Within r2SCAN+U, Eu₂ZnNiO₆ (space group P2₁/c, monoclinic) is found to have a μ_0M_s of 1.27 T.